First-principles data

formula  case  method  remark  BE(Zr 3d5/2) relative to E_vac of the surface prior to adsorption (single-line experimental calibration) [eV]
hydroxylated monoclinic ZrO2(-111), with 4.5 bridging OH per nm²  surface Zr atom (bonded to 6 O, and to Cl of the adsorbate; 1.6 Å below the adsorbate-free surface's top heavy atom) beside the adsorbed product of the step O-H* + O-HfCl3* → (O)2HfCl2* + HCl (earlier: HfCl4 binds at O-H and loses Cl as HCl), coverage 0.75 per nm²  HSE06 ΔSCF on r²SCAN+rVV10 geometries  its lab check passed, but had no case like this; its calibration, in a metal, may not carry over; the product may have lower forms; less sure for a transition metal in a compound  185.83